{"compound": "Ag8Al", "space_group": "I4/mmm", "system": "-3% (110) biaxial strain", "method": "r2SCAN+SOC", "density of electronic states g(E) within roughly 0.2 eV on either side of the Fermi level [states/eV per atom]": 0.264, "mean in-plane stress (negative in compression) [GPa]": -3.167}
{"compound": "WC-type zirconium monotelluride", "system": "-1.5% [11-20] uniaxial strain", "method": "GGA-PBEsol", "density of electronic states g(E) within roughly 0.2 eV on either side of the Fermi level [states/eV per atom]": 0.134, "energy relative to the unstrained structure [meV/atom]": 1.669, "σ (uniaxial, tension positive) [GPa]": -1.629}
{"compound": "V2CoC", "space_group": "R3m", "system": "in the V2IrC lattice", "method": "MS2", "remark": "doubtful", "density of electronic states g(E) within roughly 0.2 eV on either side of the Fermi level [states/eV per atom]": 0.694, "average Fermi velocity [10⁵ m/s]": 1.657, "spin polarization ratio near the Fermi energy [%]": 1.87, "max. atomic spin moment ms [μ_B]": 1.668}
{"compound": "rocksalt scandium monoselenide", "space_group": "Fm-3m", "system": "-1% (001) biaxial strain", "method": "GW (G0W0 from PBEsol)", "density of electronic states g(E) within roughly 0.2 eV on either side of the Fermi level [states/eV per atom]": 0.548, "average Fermi velocity [10⁵ m/s]": 7.345}
{"compound": "Au2P2Se3O", "space_group": "Cm", "method": "rVV10", "density of electronic states g(E) within roughly 0.2 eV on either side of the Fermi level [states/eV per atom]": 0.292, "Hill shear modulus [GPa]": 12.26, "Hill Young's modulus EH [GPa]": 32.90, "Poisson's ratio νH in the Hill approximation": 0.341, "longitudinal wave velocity of the polycrystalline aggregate [km/s]": 2.812, "polycrystalline transverse sound velocity [km/s]": 1.380}
{"compound": "TaMo2", "space_group": "Cmme", "method": "HSE", "density of electronic states g(E) within roughly 0.2 eV on either side of the Fermi level [states/eV per atom]": 0.463}
{"compound": "PtAlSi", "space_group": "P4/nmm", "method": "HSE03+SOC", "density of electronic states g(E) within roughly 0.2 eV on either side of the Fermi level [states/eV per atom]": 0.265}
{"compound": "LaPdSi", "space_group": "I41md", "method": "GGA-PBEsol", "density of electronic states g(E) within roughly 0.2 eV on either side of the Fermi level [states/eV per atom]": 0.620}
{"compound": "NaMgLa2", "space_group": "Pmm2", "method": "GGA-PBEsol", "density of electronic states g(E) within roughly 0.2 eV on either side of the Fermi level [states/eV per atom]": 0.950, "average Fermi velocity [10⁵ m/s]": 3.688, "Hill shear modulus [GPa]": 11.00, "Hill Young's modulus EH [GPa]": 28.04, "Drude ħω_p (rms average over x, y and z) [eV]": 4.349, "⟨ρλ⟩ (orientational average) [10⁻¹⁶ Ω m²]": 13.26}
{"compound": "CsCl-type InLa", "space_group": "Pm-3m", "method": "DFT-LDA", "density of electronic states g(E) within roughly 0.2 eV on either side of the Fermi level [states/eV per atom]": 0.574, "average Fermi velocity [10⁵ m/s]": 3.236}
{"compound": "Sc2NbZn", "space_group": "P4/mmm", "system": "-2.4% (100) biaxial strain", "method": "HSE", "density of electronic states g(E) within roughly 0.2 eV on either side of the Fermi level [states/eV per atom]": 0.594, "average Fermi velocity [10⁵ m/s]": 4.144, "energy relative to the unstrained structure [meV/atom]": 10.57, "mean in-plane stress (negative in compression) [GPa]": -3.865}
{"compound": "MgZrRu4", "space_group": "F-43m", "method": "BLYP", "density of electronic states g(E) within roughly 0.2 eV on either side of the Fermi level [states/eV per atom]": 1.291}
{"compound": "ZnSiAs2 (zinc silicon diarsenide)", "space_group": "R3m", "system": "at 4.5 GPa", "method": "r²SCAN", "density of electronic states g(E) within roughly 0.2 eV on either side of the Fermi level [states/eV per atom]": 0.098}
{"compound": "RhPd2Sn", "space_group": "P4/mmm", "system": "in the RhNi2Sn lattice", "method": "optB88-vdW", "density of electronic states g(E) within roughly 0.2 eV on either side of the Fermi level [states/eV per atom]": 0.827, "average Fermi velocity [10⁵ m/s]": 3.209}
{"compound": "W2IrRu", "space_group": "P4/mmm", "method": "GGA-PBEsol", "density of electronic states g(E) within roughly 0.2 eV on either side of the Fermi level [states/eV per atom]": 0.761, "average Fermi velocity [10⁵ m/s]": 5.569, "Hill shear modulus [GPa]": 171.4, "Hill Young's modulus EH [GPa]": 441.7, "elastic stiffness coefficient c11 [GPa]": 656.0, "elastic stiffness coefficient c12 [GPa]": 124.7}
{"compound": "TiVMo2O6", "space_group": "R3", "system": "+1.2% (0001) biaxial strain", "method": "vdW-DF-C09", "remark": "doubtful", "density of electronic states g(E) within roughly 0.2 eV on either side of the Fermi level [states/eV per atom]": 0.456, "spin polarization ratio near the Fermi energy [%]": -66.53, "max. atomic spin moment ms [μ_B]": 1.497}